Crystal; Symmetry; Case; Theory; Remark; Result
monoclinic zirconium(IV) oxide; P2_1/c; rhodium at the zirconium position (Rh_Zr), spin-1/2 center with charge -2 and roughly C1 symmetry; r2SCAN on HSE06 geometries; this charge is never the stable one; "net spin on all the O atoms 0.16 electrons; net spin on all the Rh atoms 0.81 electrons; net spin on all the Zr atoms 0.03 electrons"
α-quartz silicon(IV) oxide; -; zirconium–phosphorus complex (Zr_Si–P_Si), spin-1/2 center with charge 0 and roughly C1 symmetry; HSE; this charge is never the stable one; "net spin on all the O atoms 0.42 electrons; net spin on all the P atoms 0.55 electrons; net spin on all the Si atoms 0.03 electrons; net spin on all the Zr atoms 0.00 electrons"